optB86b-vdW on r2SCAN geometries run on ZrSi2 (Cmcm), dissolved Co, rich limits set by the pure elements or spontaneous vacancies, ignoring other compounds (remark: the same calculation in r2SCAN missed its lab check) finished: equilibrium activation energy Q for diffusion via Zr vacancies in the Zr-rich limit, measured from its lowest-energy site = 10.54 eV, equilibrium Ea for Si-vacancy-assisted diffusion from the ground-state site, Zr-rich = 2.19 eV, equilibrium Ea for Zr-vacancy-assisted diffusion from the ground-state site, Si-rich = 6.52 eV, equilibrium activation energy Q for diffusion via Si vacancies in the Si-rich limit, measured from its lowest-energy site = 4.20 eV